Compound & Symmetry & Theory & Elastic constant (C44) [GPa] & Elastic constant (C55) [GPa] & Elastic constant (C66) [GPa] & Elastic constant (C15) [GPa] & Elastic constant (C25) [GPa] & Elastic constant (C35) [GPa] \\
\hline
PtCuAl3 & P21/m & r²SCAN & 54.2 & 55.0 & 42.8 & 3.0 & 11.6 & -6.4 \\